CuPS3 (P42/mnm), pressurized to 6 GPa; DFT (PBEsol); average volume per atom: 17.3 Å3/atom